DFT results

1. OH-terminated α-cristobalite SiO₂(101), 4.9 single SiOH/nm², reaction O-H* + Ni(iPr-amd)2 → O-Ni(iPr-amd)* + HiPr-amd (first ligand exchange; iPr-amd = N,N'-diisopropylacetamidinato), 1.63 nm² cell: ωB97M-V//r2SCAN+rVV10 (remark: r2SCAN+rVV10 missed its lab check on barriers; a spin crossing wasn't calculated; the path was followed in a higher electronic state; the saddle covers only part of the step) surface reaction barrier from the adsorbed reactant, E_act 0.50 eV, saddle-point energy relative to the separated reactants -0.92 eV, E_a,rev (from adsorbed products) 0.98 eV, overall reaction barrier, maximum energy rise from any state to a subsequent state, including product desorption 1.50 eV